Calculated properties

Q: What does r2SCAN give for Mo4TaTi in P2/m (+0.75% (001) biaxial strain)?
A: The mean atomic volume is 16.2 Å³ per atom.

Task: estimate the PBEsol result for LiCaN in Pnma (+2% biaxial strain in the (001) plane).
Answer: mean atomic volume 14.3 Å³ per atom